First-principles data

* Mn3O(PO4)3 (P21/m): r2SCAN meta-GGA d$_{NN}$(P–O) 1.50 Å, d$_{NN}$(Mn–O) 1.85 Å
* hP16-WB3 (P63/mmc), (11-22) surface, ending in 3 B over 2 W: r2SCAN meta-GGA surface energy per unit area 3.0 J/m^2